Relaxed structures from a DFT study of Al(CH3)2Cl adsorbed on Al-terminated Al3Ta(110) precovered with 3.6 N(CH3)2 per nm²

They can include metastable forms and reference structures, such as a clean host or a free molecule. Learned potentials proposed many of the starting structures, and made any amorphous part.

A slab (Al67C12ClH36N5Ta18), relaxed in rev-vdW-DF2 with the first 48 atoms held:
139
Lattice="10.8783 0 0 -2.7196 12.8247 0 0 0 27.5" pbc="T T F"
Al 1.36 2.138 6
Al 4.079 2.138 6
Al 6.799 2.138 6
Al 9.518 2.138 6
Al -1.36 6.412 6
Al 1.36 6.412 6
Al 4.079 6.412 6
Al 6.799 6.412 6
Al -1.36 10.687 6
Al 1.36 10.687 6
Al 4.079 10.687 6
Al 6.799 10.687 6
Al 0 0 7.36
Ta 2.72 0 7.36
Al 5.439 0 7.36
Ta 8.159 0 7.36
Ta 0 4.275 7.36
Al 2.72 4.275 7.36
Ta 5.439 4.275 7.36
Al 8.159 4.275 7.36
Al 0 8.55 7.36
Ta 2.72 8.55 7.36
Al 5.439 8.55 7.36
Ta 8.159 8.55 7.36
Al 1.36 2.138 8.72
Al 4.079 2.138 8.72
Al 6.799 2.138 8.72
Al 9.518 2.138 8.72
Al -1.36 6.412 8.72
Al 1.36 6.412 8.72
Al 4.079 6.412 8.72
Al 6.799 6.412 8.72
Al -1.36 10.687 8.72
Al 1.36 10.687 8.72
Al 4.079 10.687 8.72
Al 6.799 10.687 8.72
Ta 0 0 10.079
Al 2.72 0 10.079
Ta 5.439 0 10.079
Al 8.159 0 10.079
Al 0 4.275 10.079
Ta 2.72 4.275 10.079
Al 5.439 4.275 10.079
Ta 8.159 4.275 10.079
Ta 0 8.55 10.079
Al 2.72 8.55 10.079
Ta 5.439 8.55 10.079
Al 8.159 8.55 10.079
Al 4.077 2.146 11.431
Al 6.802 2.138 11.429
Al 9.515 2.143 11.428
Al 1.373 2.15 11.43
Al -1.347 6.417 11.43
Al 1.355 6.422 11.443
Al 4.083 6.43 11.441
Al 6.788 6.427 11.423
Al -1.371 10.696 11.409
Al 1.355 10.683 11.412
Al 4.079 10.683 11.442
Al 6.809 10.695 11.405
Ta 0.011 4.231 12.734
Ta 5.434 4.268 12.717
Ta 8.162 8.54 12.729
Ta -0.003 12.801 12.701
Ta 5.45 12.788 12.716
Al 0.003 0.065 12.905
Al 8.16 4.249 12.94
Ta 2.713 8.544 12.897
Al 5.466 8.589 12.935
Al 2.723 4.319 12.972
Al -0.029 8.562 12.962
Al 2.725 12.821 13.08
Al 4.099 2.183 14.118
Al 6.789 2.163 14.124
Al 6.825 6.364 14.099
Al 9.5 6.367 14.119
Al 6.857 10.748 14.089
Al -1.388 10.759 14.09
Al 1.302 10.762 14.079
Al 1.4 2.135 14.153
Al 9.485 2.132 14.155
Al 1.286 6.419 14.178
Al 4.157 6.448 14.173
Al 4.133 10.735 14.171
N 2.783 2.251 15.649
N 8.178 10.988 15.63
N 8.104 2.201 15.654
N -0.099 6.448 15.68
N 5.566 6.547 15.668
Al 2.849 8.933 15.671
H -0.033 0.287 15.797
H 6.061 8.593 15.776
H 2.869 0.15 15.889
H 8.107 0.104 15.876
H -0.405 8.525 15.911
H 8.119 4.294 15.986
H 0.007 4.351 15.992
H 2.703 4.351 15.962
H 5.379 4.476 16.049
H 8.271 8.933 16.036
C 5.988 7.722 16.439
C 4.221 10.548 16.4
C 8.18 12.216 16.435
C 7.955 0.999 16.492
C 2.98 1.057 16.494
C 2.765 3.417 16.542
C -0.401 7.615 16.519
H 5.318 10.546 16.477
Cl 1.188 10.576 16.478
H 3.856 11.578 16.527
C 8.079 3.354 16.558
C -0.083 5.279 16.575
C 5.495 5.416 16.606
C 8.261 9.876 16.589
H 6.942 0.961 16.941
H 3.994 1.055 16.941
H 6.986 7.528 16.869
H -1.399 7.485 16.975
H -1.783 12.267 17.044
H 2.228 6.795 17.066
H 7.32 12.217 17.125
H 7.157 3.343 17.164
H 1.9 3.363 17.226
H 3.678 3.445 17.16
H -1.014 5.25 17.166
H 6.416 5.369 17.211
H -1.696 9.957 17.194
H 2.249 1.043 17.322
H 8.688 1.01 17.317
H 8.935 3.316 17.252
H 0.755 5.349 17.29
H 4.646 5.538 17.3
H 0.32 7.733 17.338
C 2.73 7.75 17.283
H 5.316 7.957 17.275
H 7.402 9.891 17.285
H 3.875 10.04 17.32
H 3.7 7.49 17.722
H 2.159 8.263 18.076

A slab (Al67C12ClH36N5Ta18), relaxed in rev-vdW-DF2 with the first 48 atoms held:
139
Lattice="10.8783 0 0 -2.7196 12.8247 0 0 0 27.5" pbc="T T F"
Al 1.36 2.138 6
Al 4.079 2.138 6
Al 6.799 2.138 6
Al 9.518 2.138 6
Al -1.36 6.412 6
Al 1.36 6.412 6
Al 4.079 6.412 6
Al 6.799 6.412 6
Al -1.36 10.687 6
Al 1.36 10.687 6
Al 4.079 10.687 6
Al 6.799 10.687 6
Al 0 0 7.36
Ta 2.72 0 7.36
Al 5.439 0 7.36
Ta 8.159 0 7.36
Ta 0 4.275 7.36
Al 2.72 4.275 7.36
Ta 5.439 4.275 7.36
Al 8.159 4.275 7.36
Al 0 8.55 7.36
Ta 2.72 8.55 7.36
Al 5.439 8.55 7.36
Ta 8.159 8.55 7.36
Al 1.36 2.138 8.72
Al 4.079 2.138 8.72
Al 6.799 2.138 8.72
Al 9.518 2.138 8.72
Al -1.36 6.412 8.72
Al 1.36 6.412 8.72
Al 4.079 6.412 8.72
Al 6.799 6.412 8.72
Al -1.36 10.687 8.72
Al 1.36 10.687 8.72
Al 4.079 10.687 8.72
Al 6.799 10.687 8.72
Ta 0 0 10.079
Al 2.72 0 10.079
Ta 5.439 0 10.079
Al 8.159 0 10.079
Al 0 4.275 10.079
Ta 2.72 4.275 10.079
Al 5.439 4.275 10.079
Ta 8.159 4.275 10.079
Ta 0 8.55 10.079
Al 2.72 8.55 10.079
Ta 5.439 8.55 10.079
Al 8.159 8.55 10.079
Al 1.359 2.142 11.435
Al 4.092 2.137 11.373
Al 6.816 2.137 11.431
Al 9.518 2.148 11.412
Al -1.346 6.417 11.426
Al 6.778 6.429 11.421
Al -1.36 10.691 11.412
Al 1.37 10.675 11.372
Al 6.8 10.689 11.368
Al 1.361 6.413 11.509
Al 4.065 6.42 11.496
Al 4.073 10.674 11.5
Ta -0.004 4.254 12.749
Ta 5.442 4.273 12.747
Ta 8.161 8.565 12.747
Ta 5.464 12.789 12.719
Ta 2.743 -0.001 12.816
Ta 2.702 8.538 12.78
Al -0.002 8.557 12.923
Al 5.408 8.566 12.938
Al 0.002 0.028 12.975
Al 2.708 4.273 12.954
Al 8.161 4.298 12.954
Al 2.784 12.795 13.008
Al 1.4 10.663 13.944
Al 6.793 10.694 13.945
Al 4.145 2.171 13.952
Al 6.809 2.149 14.132
Al 9.479 2.155 14.087
Al -1.364 6.449 14.113
Al 6.855 6.428 14.1
Al -1.398 10.696 14.114
Al 1.302 2.157 14.165
Al 1.334 6.389 14.412
Al 4.164 6.4 14.412
Al 4.066 10.657 14.441
Al 2.585 0.276 15.574
N 8.167 2.176 15.616
N 5.756 6.677 15.708
N -0.225 6.761 15.712
H 0.035 8.865 15.745
H 8.092 0.076 15.76
H 2.868 3.887 15.774
N 2.76 6.002 15.776
H 5.712 8.79 15.795
H 8.227 4.249 15.977
H 5.775 4.615 16.204
H 2.793 8.063 16.244
C 1.058 1.685 16.348
H -0.358 4.727 16.262
N 4.053 10.656 16.318
C 8.114 0.948 16.423
H 0.103 1.144 16.42
H 0.837 2.763 16.409
C 6.008 7.939 16.415
C -0.401 8.07 16.364
C 8.21 3.309 16.541
C 2.755 4.713 16.489
H -1.47 8.303 16.516
H 1.987 10.228 16.535
Cl -1.322 11.282 16.517
H 5.015 0.272 16.55
H 6.121 11.043 16.626
C 5.949 5.591 16.681
C -0.477 5.718 16.72
H 7.081 8.046 16.67
C 2.766 7.097 16.769
C 4.044 0.681 16.869
H 4.166 1.774 16.985
H 1.82 4.566 17.049
H 7.205 0.938 17.051
H 8.992 0.878 17.09
H 6.976 5.62 17.087
H 9.373 5.804 17.121
C 2.885 10.425 17.146
H 7.33 3.298 17.207
H 9.111 3.251 17.177
H 3.583 4.648 17.211
C 5.19 10.869 17.193
H 1.613 1.492 17.286
H 0.099 8.098 17.348
H 3.643 7.029 17.429
H 1.873 7.062 17.411
H 5.432 7.981 17.353
H 5.267 5.707 17.541
H 0.211 5.814 17.577
H 3.027 9.562 17.831
H 2.66 11.299 17.789
H 3.81 0.276 17.87
H 5.366 9.996 17.853
H 5.033 11.731 17.872

A slab (Al67C12ClH36N5Ta18), relaxed in rev-vdW-DF2 with the first 48 atoms held:
139
Lattice="10.8783 0 0 -2.7196 12.8247 0 0 0 27.5" pbc="T T F"
Al 1.36 2.138 6
Al 4.079 2.138 6
Al 6.799 2.138 6
Al 9.518 2.138 6
Al -1.36 6.412 6
Al 1.36 6.412 6
Al 4.079 6.412 6
Al 6.799 6.412 6
Al -1.36 10.687 6
Al 1.36 10.687 6
Al 4.079 10.687 6
Al 6.799 10.687 6
Al 0 0 7.36
Ta 2.72 0 7.36
Al 5.439 0 7.36
Ta 8.159 0 7.36
Ta 0 4.275 7.36
Al 2.72 4.275 7.36
Ta 5.439 4.275 7.36
Al 8.159 4.275 7.36
Al 0 8.55 7.36
Ta 2.72 8.55 7.36
Al 5.439 8.55 7.36
Ta 8.159 8.55 7.36
Al 1.36 2.138 8.72
Al 4.079 2.138 8.72
Al 6.799 2.138 8.72
Al 9.518 2.138 8.72
Al -1.36 6.412 8.72
Al 1.36 6.412 8.72
Al 4.079 6.412 8.72
Al 6.799 6.412 8.72
Al -1.36 10.687 8.72
Al 1.36 10.687 8.72
Al 4.079 10.687 8.72
Al 6.799 10.687 8.72
Ta 0 0 10.079
Al 2.72 0 10.079
Ta 5.439 0 10.079
Al 8.159 0 10.079
Al 0 4.275 10.079
Ta 2.72 4.275 10.079
Al 5.439 4.275 10.079
Ta 8.159 4.275 10.079
Ta 0 8.55 10.079
Al 2.72 8.55 10.079
Ta 5.439 8.55 10.079
Al 8.159 8.55 10.079
Al 1.365 2.146 11.43
Al 6.808 2.143 11.444
Al 9.512 2.142 11.434
Al 4.074 2.15 11.44
Al -1.361 6.418 11.407
Al 1.361 6.419 11.407
Al 4.091 6.417 11.427
Al 6.788 6.418 11.428
Al -1.363 10.694 11.434
Al 1.365 10.696 11.436
Al 4.071 10.697 11.443
Al 6.807 10.692 11.441
Ta 2.718 0 12.727
Ta 5.442 4.26 12.728
Ta 2.72 8.522 12.739
Ta 8.16 8.521 12.737
Ta -0.001 4.257 12.779
Ta 5.442 12.792 12.754
Al 2.729 4.288 12.911
Al 8.15 4.278 12.92
Al 5.44 8.573 12.942
Al 0.002 0.013 12.955
Al 5.438 0.033 12.969
Al 0.001 8.579 13.053
Al -1.352 6.417 14.026
Al 1.351 6.42 14.026
Al 9.503 2.148 14.149
Al 1.373 2.157 14.142
Al 4.096 6.418 14.139
Al 6.786 6.415 14.139
Al -1.344 10.739 14.135
Al 1.349 10.742 14.135
Al 4.069 2.189 14.171
Al 6.812 2.183 14.178
Al 4.049 10.689 14.176
Al 6.826 10.685 14.175
N 8.197 2.337 15.673
N 2.681 2.368 15.663
N 5.44 6.575 15.66
N 2.661 10.792 15.671
N 8.218 10.776 15.667
H 2.697 4.489 15.786
H 8.195 4.457 15.808
H 2.551 8.69 15.933
H 5.437 8.693 15.87
H 8.326 8.671 15.917
H 5.464 0.071 15.95
H 10.855 0.051 15.964
H 5.442 4.482 16.027
H 2.708 0.296 16.093
H 8.164 0.259 16.087
C 2.563 3.612 16.435
C 8.312 3.576 16.455
C 5.437 7.788 16.496
C 2.489 9.608 16.534
C 8.392 9.586 16.522
C 2.685 11.973 16.547
C 8.193 1.214 16.631
C 2.679 1.255 16.63
C 5.444 5.428 16.591
C 8.191 11.948 16.553
H 9.304 3.628 16.943
H 1.563 3.675 16.905
H -1.495 9.608 17.017
H 1.5 9.634 17.034
H 4.544 7.803 17.142
H 6.326 7.805 17.147
H 3.317 3.642 17.24
H 7.545 3.607 17.248
H 4.556 5.465 17.244
H 6.337 5.466 17.237
H 1.928 6.64 17.175
H 8.937 6.615 17.182
H 3.557 11.931 17.225
H 7.318 11.901 17.227
H -1.779 11.98 17.18
H 1.775 12.011 17.169
H 9.096 1.247 17.267
H 1.774 1.295 17.262
H 3.558 1.327 17.298
H 7.313 1.282 17.297
H 3.265 9.584 17.32
H 7.62 9.56 17.312
C 1.736 6.537 18.258
C 9.136 6.519 18.264
Al 0.002 5.698 18.564
H 8.32 5.933 18.711
H 2.56 5.956 18.696
H 9.102 7.538 18.685
H 1.764 7.554 18.683
Cl 0.014 3.765 19.478

A slab (Al67C12ClH36N5Ta18), relaxed in rev-vdW-DF2 with the first 48 atoms held:
139
Lattice="10.8783 0 0 -2.7196 12.8247 0 0 0 27.5" pbc="T T F"
Al 1.36 2.138 6
Al 4.079 2.138 6
Al 6.799 2.138 6
Al 9.518 2.138 6
Al -1.36 6.412 6
Al 1.36 6.412 6
Al 4.079 6.412 6
Al 6.799 6.412 6
Al -1.36 10.687 6
Al 1.36 10.687 6
Al 4.079 10.687 6
Al 6.799 10.687 6
Al 0 0 7.36
Ta 2.72 0 7.36
Al 5.439 0 7.36
Ta 8.159 0 7.36
Ta 0 4.275 7.36
Al 2.72 4.275 7.36
Ta 5.439 4.275 7.36
Al 8.159 4.275 7.36
Al 0 8.55 7.36
Ta 2.72 8.55 7.36
Al 5.439 8.55 7.36
Ta 8.159 8.55 7.36
Al 1.36 2.138 8.72
Al 4.079 2.138 8.72
Al 6.799 2.138 8.72
Al 9.518 2.138 8.72
Al -1.36 6.412 8.72
Al 1.36 6.412 8.72
Al 4.079 6.412 8.72
Al 6.799 6.412 8.72
Al -1.36 10.687 8.72
Al 1.36 10.687 8.72
Al 4.079 10.687 8.72
Al 6.799 10.687 8.72
Ta 0 0 10.079
Al 2.72 0 10.079
Ta 5.439 0 10.079
Al 8.159 0 10.079
Al 0 4.275 10.079
Ta 2.72 4.275 10.079
Al 5.439 4.275 10.079
Ta 8.159 4.275 10.079
Ta 0 8.55 10.079
Al 2.72 8.55 10.079
Ta 5.439 8.55 10.079
Al 8.159 8.55 10.079
Al 1.373 2.14 11.42
Al 9.497 2.151 11.422
Al -1.359 6.416 11.378
Al 1.361 6.416 11.379
Al 4.09 6.401 11.378
Al -1.366 10.696 11.414
Al 1.357 10.692 11.422
Al 4.089 10.686 11.384
Al 6.811 10.685 11.435
Al 4.086 2.136 11.505
Al 6.787 2.145 11.497
Al 6.792 6.4 11.5
Ta 8.18 8.513 12.723
Ta -0.005 12.808 12.737
Ta 5.438 12.814 12.747
Ta 0.006 4.28 12.75
Ta 5.426 4.267 12.776
Al -0.001 0.016 12.949
Al 2.724 4.259 12.906
Al 8.133 4.296 12.943
Ta 2.727 8.549 12.856
Al 5.431 0.001 12.954
Al 5.496 8.518 13.016
Al -0.01 8.601 12.994
Al -1.352 6.428 13.965
Al 1.328 6.409 13.99
Al 4.118 6.367 13.954
Al 4.127 10.693 13.983
Al 9.567 2.135 14.104
Al 1.352 2.159 14.108
Al -1.388 10.72 14.1
Al 1.307 10.739 14.13
Al 6.809 10.695 14.14
Al 4.042 2.12 14.404
Al 6.878 2.138 14.409
Al 6.796 6.383 14.438
N 8.178 10.73 15.613
N 8.471 2.386 15.709
N 2.477 2.489 15.707
H 2.698 4.599 15.726
N 5.469 1.755 15.761
H 8.484 4.499 15.799
Al 2.663 8.586 15.804
H 8.122 8.629 15.758
H 3.147 12.493 15.821
H -2.68 12.805 15.981
H 8.434 0.319 16.192
H 5.451 3.819 16.224
H 2.351 0.451 16.262
N 6.788 6.386 16.314
C 8.735 3.639 16.428
C 2.291 3.798 16.358
C 8.197 9.498 16.421
C 5.453 0.456 16.469
H 1.22 4.013 16.53
H 4.725 5.968 16.514
H 5.182 8.967 16.468
Cl 1.042 10.33 16.453
C 8.207 11.863 16.542
H 0.88 6.704 16.621
H 8.857 6.757 16.622
C 8.607 1.288 16.681
C 2.235 1.444 16.719
H 9.801 3.713 16.718
H 4.294 10.492 16.703
H 4.442 0.152 16.759
C 5.449 2.853 16.751
C 4.216 9.393 16.788
C 1.806 7.194 16.974
H -1.747 9.431 17.005
H 9.617 1.296 17.126
H 1.212 1.533 17.13
C 5.61 6.19 17.135
H 7.34 9.489 17.117
C 7.925 6.59 17.19
H -1.763 11.82 17.167
H 7.332 11.829 17.213
H 8.13 3.697 17.346
H 2.807 3.836 17.331
H 2.516 6.397 17.25
H 6.069 0.497 17.381
H 4.56 2.798 17.397
H 6.33 2.81 17.409
H 7.893 1.41 17.512
H 2.934 1.536 17.567
H 5.373 7.088 17.739
H 5.739 5.351 17.852
H 8.095 5.716 17.85
H 7.777 7.455 17.866
H 1.533 7.721 17.906
H 4.088 9.179 17.866

A slab (Al67C12ClH36N5Ta18), relaxed in rev-vdW-DF2 with the first 48 atoms held:
139
Lattice="10.8783 0 0 -2.7196 12.8247 0 0 0 27.5" pbc="T T F"
Al 1.36 2.138 6
Al 4.079 2.138 6
Al 6.799 2.138 6
Al 9.518 2.138 6
Al -1.36 6.412 6
Al 1.36 6.412 6
Al 4.079 6.412 6
Al 6.799 6.412 6
Al -1.36 10.687 6
Al 1.36 10.687 6
Al 4.079 10.687 6
Al 6.799 10.687 6
Al 0 0 7.36
Ta 2.72 0 7.36
Al 5.439 0 7.36
Ta 8.159 0 7.36
Ta 0 4.275 7.36
Al 2.72 4.275 7.36
Ta 5.439 4.275 7.36
Al 8.159 4.275 7.36
Al 0 8.55 7.36
Ta 2.72 8.55 7.36
Al 5.439 8.55 7.36
Ta 8.159 8.55 7.36
Al 1.36 2.138 8.72
Al 4.079 2.138 8.72
Al 6.799 2.138 8.72
Al 9.518 2.138 8.72
Al -1.36 6.412 8.72
Al 1.36 6.412 8.72
Al 4.079 6.412 8.72
Al 6.799 6.412 8.72
Al -1.36 10.687 8.72
Al 1.36 10.687 8.72
Al 4.079 10.687 8.72
Al 6.799 10.687 8.72
Ta 0 0 10.079
Al 2.72 0 10.079
Ta 5.439 0 10.079
Al 8.159 0 10.079
Al 0 4.275 10.079
Ta 2.72 4.275 10.079
Al 5.439 4.275 10.079
Ta 8.159 4.275 10.079
Ta 0 8.55 10.079
Al 2.72 8.55 10.079
Ta 5.439 8.55 10.079
Al 8.159 8.55 10.079
Al 1.355 2.14 11.437
Al 4.091 2.134 11.373
Al 6.816 2.144 11.437
Al 9.51 2.155 11.412
Al -1.351 6.416 11.418
Al 4.062 6.412 11.42
Al -1.359 10.69 11.416
Al 1.372 10.682 11.361
Al 6.801 10.684 11.373
Al 1.354 6.408 11.503
Al 6.789 6.424 11.468
Al 4.086 10.672 11.499
Ta 5.466 12.794 12.713
Ta 2.749 0 12.817
Ta -0.013 4.264 12.751
Ta 5.437 4.289 12.776
Ta 2.706 8.545 12.75
Ta 8.165 8.548 12.76
Al 2.691 4.239 12.928
Al 0.005 8.576 12.912
Al 0.003 0.023 12.985
Al 8.158 4.349 12.962
Al 5.415 8.524 13.028
Al 2.791 12.797 13.008
Al 1.399 10.67 13.93
Al 6.79 10.684 13.947
Al 4.148 2.173 13.957
Al 6.811 2.156 14.142
Al 9.491 2.161 14.078
Al 4.084 6.349 14.114
Al -1.342 6.494 14.116
Al -1.404 10.69 14.119
Al 1.308 2.161 14.185
Al 6.799 6.445 14.335
Al 1.365 6.382 14.386
Al 4.078 10.638 14.41
Al 2.613 0.279 15.571
N 8.191 2.155 15.607
H 8.157 0.043 15.726
N 2.907 6.105 15.682
N -0.142 6.761 15.691
H 0.305 8.835 15.736
H 2.881 3.991 15.772
H 8.179 4.231 16.028
H 2.845 8.186 16.04
H -0.29 4.72 16.225
N 6.756 6.611 16.193
H 7.55 8.566 16.185
C 1.102 1.759 16.349
N 4.042 10.631 16.279
C 8.163 0.909 16.397
H 0.11 1.294 16.44
C -0.174 8.074 16.368
H 5.046 0.332 16.537
H 0.981 2.848 16.469
C 2.944 4.85 16.454
H 1.947 10.388 16.503
Cl -1.308 11.316 16.529
C 8.224 3.271 16.558
H 5.885 4.752 16.641
C 3.035 7.26 16.599
H -1.199 8.4 16.579
H 6.135 10.837 16.569
C -0.385 5.708 16.698
C 4.068 0.72 16.859
C 7.186 7.804 16.891
H 7.257 0.875 17.029
H 4.166 1.816 16.971
H 3.875 4.755 17.03
H 4.051 7.33 17.024
H 9.044 0.848 17.061
C 6.264 5.649 17.149
H 9.479 5.798 17.126
C 2.865 10.491 17.109
C 5.197 10.735 17.143
H 7.369 3.198 17.249
H 9.148 3.234 17.164
H 2.104 4.799 17.164
H 1.667 1.474 17.257
H 0.378 8.034 17.321
H 2.32 7.176 17.434
H 0.334 5.788 17.531
H 6.352 8.242 17.471
H 7.988 7.582 17.627
H 5.453 6.074 17.777
H 2.93 9.606 17.777
H 5.301 9.837 17.785
H 2.723 11.369 17.769
H 5.123 11.598 17.837
H 3.85 0.313 17.862
H 7.058 5.341 17.862

A slab (Al67C12ClH36N5Ta18), relaxed in rev-vdW-DF2 with the first 48 atoms held:
139
Lattice="10.8783 0 0 -2.7196 12.8247 0 0 0 30" pbc="T T F"
Al 1.36 2.138 6
Al 4.079 2.138 6
Al 6.799 2.138 6
Al 9.518 2.138 6
Al -1.36 6.412 6
Al 1.36 6.412 6
Al 4.079 6.412 6
Al 6.799 6.412 6
Al -1.36 10.687 6
Al 1.36 10.687 6
Al 4.079 10.687 6
Al 6.799 10.687 6
Al 0 0 7.36
Ta 2.72 0 7.36
Al 5.439 0 7.36
Ta 8.159 0 7.36
Ta 0 4.275 7.36
Al 2.72 4.275 7.36
Ta 5.439 4.275 7.36
Al 8.159 4.275 7.36
Al 0 8.55 7.36
Ta 2.72 8.55 7.36
Al 5.439 8.55 7.36
Ta 8.159 8.55 7.36
Al 1.36 2.138 8.72
Al 4.079 2.138 8.72
Al 6.799 2.138 8.72
Al 9.518 2.138 8.72
Al -1.36 6.412 8.72
Al 1.36 6.412 8.72
Al 4.079 6.412 8.72
Al 6.799 6.412 8.72
Al -1.36 10.687 8.72
Al 1.36 10.687 8.72
Al 4.079 10.687 8.72
Al 6.799 10.687 8.72
Ta 0 0 10.079
Al 2.72 0 10.079
Ta 5.439 0 10.079
Al 8.159 0 10.079
Al 0 4.275 10.079
Ta 2.72 4.275 10.079
Al 5.439 4.275 10.079
Ta 8.159 4.275 10.079
Ta 0 8.55 10.079
Al 2.72 8.55 10.079
Ta 5.439 8.55 10.079
Al 8.159 8.55 10.079
Al 1.366 2.143 11.433
Al 4.074 2.149 11.444
Al 6.808 2.143 11.446
Al 9.511 2.14 11.436
Al -1.359 6.418 11.408
Al 1.361 6.419 11.408
Al 4.092 6.417 11.427
Al 6.789 6.417 11.428
Al -1.363 10.695 11.437
Al 1.365 10.697 11.44
Al 4.071 10.696 11.446
Al 6.806 10.692 11.443
Ta 2.72 0 12.738
Ta 5.442 4.258 12.734
Ta 2.721 8.522 12.741
Ta 8.16 8.519 12.738
Ta 0.001 4.259 12.769
Ta 5.442 12.796 12.757
Al 2.727 4.288 12.914
Al 8.154 4.282 12.919
Al 0.003 0.011 12.963
Al 5.439 0.035 12.971
Al 0.001 8.574 13.048
Al 5.44 8.566 12.951
Al -1.354 6.413 14.03
Al 1.351 6.416 14.03
Al 1.371 2.163 14.147
Al 9.511 2.156 14.149
Al 4.099 6.411 14.142
Al 6.781 6.41 14.141
Al -1.346 10.727 14.138
Al 1.352 10.736 14.141
Al 4.061 2.192 14.181
Al 6.82 2.189 14.185
Al 4.053 10.69 14.178
Al 6.826 10.685 14.177
N 8.217 2.35 15.681
N 2.666 2.375 15.682
N 5.44 6.562 15.677
N 2.666 10.799 15.678
N 8.217 10.764 15.675
H 2.662 4.497 15.822
H 8.209 4.47 15.836
H 5.433 8.678 15.89
H 8.29 8.656 15.932
H 0 0.038 15.973
H 5.451 0.08 15.952
H 5.444 4.469 16.047
H 2.577 8.695 15.956
H 2.7 0.301 16.099
H 8.188 0.269 16.078
C 2.541 3.614 16.465
C 8.343 3.585 16.474
C 5.432 7.771 16.513
C 8.373 9.572 16.533
C 8.216 1.219 16.629
C 2.67 1.256 16.642
C 5.445 5.417 16.605
C 2.513 9.617 16.55
C 8.202 11.935 16.561
C 2.688 11.983 16.55
H 9.347 3.649 16.936
H 1.544 3.675 16.944
H -1.514 9.578 17.028
H 1.53 9.638 17.061
H 4.536 7.786 17.158
H 6.319 7.791 17.169
H 7.326 11.899 17.234
H -1.768 11.956 17.189
H 1.783 12.015 17.182
H 3.566 11.954 17.22
H 9.126 1.246 17.258
H 1.761 1.286 17.271
H 3.546 1.325 17.312
H 7.342 1.28 17.301
H 3.311 3.641 17.257
H 7.589 3.603 17.279
H 4.553 5.453 17.257
H 6.336 5.452 17.258
H 3.298 9.61 17.328
H 7.601 9.567 17.323
Cl 5.527 2.532 19.432
H 5.302 6.056 19.843
Al 4.332 3.832 20.626
H 1.817 3.5 20.797
C 5.007 5.649 20.823
H 2.644 2.004 21.283
H 4.273 6.333 21.274
C 2.681 3.101 21.356
H 5.911 5.664 21.454
H 2.534 3.387 22.409

A slab (Al67C12ClH36N5Ta18), relaxed in rev-vdW-DF2 with the first 48 atoms held:
139
Lattice="10.8783 0 0 -2.7196 12.8247 0 0 0 30" pbc="T T F"
Al 1.36 2.138 6
Al 4.079 2.138 6
Al 6.799 2.138 6
Al 9.518 2.138 6
Al -1.36 6.412 6
Al 1.36 6.412 6
Al 4.079 6.412 6
Al 6.799 6.412 6
Al -1.36 10.687 6
Al 1.36 10.687 6
Al 4.079 10.687 6
Al 6.799 10.687 6
Al 0 0 7.36
Ta 2.72 0 7.36
Al 5.439 0 7.36
Ta 8.159 0 7.36
Ta 0 4.275 7.36
Al 2.72 4.275 7.36
Ta 5.439 4.275 7.36
Al 8.159 4.275 7.36
Al 0 8.55 7.36
Ta 2.72 8.55 7.36
Al 5.439 8.55 7.36
Ta 8.159 8.55 7.36
Al 1.36 2.138 8.72
Al 4.079 2.138 8.72
Al 6.799 2.138 8.72
Al 9.518 2.138 8.72
Al -1.36 6.412 8.72
Al 1.36 6.412 8.72
Al 4.079 6.412 8.72
Al 6.799 6.412 8.72
Al -1.36 10.687 8.72
Al 1.36 10.687 8.72
Al 4.079 10.687 8.72
Al 6.799 10.687 8.72
Ta 0 0 10.079
Al 2.72 0 10.079
Ta 5.439 0 10.079
Al 8.159 0 10.079
Al 0 4.275 10.079
Ta 2.72 4.275 10.079
Al 5.439 4.275 10.079
Ta 8.159 4.275 10.079
Ta 0 8.55 10.079
Al 2.72 8.55 10.079
Ta 5.439 8.55 10.079
Al 8.159 8.55 10.079
Al 1.365 2.146 11.432
Al 6.808 2.143 11.446
Al 9.512 2.141 11.434
Al 4.074 2.151 11.443
Al -1.36 6.418 11.406
Al 1.36 6.419 11.409
Al 4.092 6.417 11.427
Al 6.788 6.418 11.428
Al -1.362 10.695 11.433
Al 1.366 10.696 11.437
Al 4.071 10.696 11.443
Al 6.807 10.693 11.441
Ta 2.719 0.002 12.731
Ta 5.443 4.261 12.729
Ta 2.721 8.52 12.74
Ta 8.16 8.521 12.735
Ta -0.001 4.258 12.775
Ta 5.442 12.792 12.757
Al 2.729 4.291 12.912
Al 8.151 4.277 12.922
Al 5.441 8.572 12.94
Al 0.003 0.014 12.957
Al 5.438 0.035 12.978
Al 0.001 8.577 13.052
Al -1.354 6.418 14.023
Al 1.347 6.419 14.033
Al 9.505 2.147 14.149
Al 1.372 2.163 14.147
Al 4.099 6.417 14.143
Al 6.789 6.415 14.139
Al -1.343 10.737 14.132
Al 1.348 10.738 14.134
Al 4.066 2.199 14.179
Al 6.813 2.19 14.183
Al 4.047 10.685 14.177
Al 6.826 10.683 14.175
N 8.207 2.334 15.682
N 2.672 2.384 15.672
N 5.445 6.578 15.659
N 2.656 10.773 15.678
N 8.222 10.768 15.67
H 2.669 4.508 15.81
H 8.255 4.454 15.833
H 2.566 8.665 15.932
H 5.435 8.697 15.863
H 8.334 8.662 15.923
H 10.861 0.042 15.966
H 5.449 0.05 15.97
H 5.467 4.486 16.032
H 2.718 0.31 16.091
H 8.144 0.253 16.077
C 2.546 3.625 16.453
C 8.348 3.566 16.474
C 5.442 7.793 16.49
C 2.482 9.584 16.529
C 8.405 9.58 16.523
C 8.185 1.204 16.629
C 2.684 1.267 16.632
C 5.465 5.432 16.593
C 2.668 11.949 16.561
C 8.204 11.94 16.556
H 1.55 3.69 16.93
H 9.34 3.601 16.962
H -1.474 9.608 17.005
H 1.478 9.601 17.006
H 4.557 7.805 17.147
H 6.339 7.815 17.132
H 3.309 3.66 17.249
H 6.368 5.48 17.228
H -1.19 6.351 17.155
H 3.532 11.906 17.249
H 7.338 11.893 17.24
H -1.758 11.974 17.171
H 1.75 11.982 17.174
H 9.09 1.215 17.264
H 1.78 1.294 17.267
H 3.564 1.341 17.299
H 7.306 1.277 17.295
H 7.575 3.613 17.26
H 4.584 5.464 17.256
H 3.233 9.565 17.339
H 7.645 9.557 17.325
C -1.322 6.582 18.227
H 8.614 7.139 18.343
Cl 2.112 6.588 18.622
H 9.45 5.615 18.746
Al 0.228 7.563 18.885
H -0.594 9.917 19.507
H 1.184 9.827 19.655
C 0.246 9.277 19.819
H 0.145 9.12 20.906
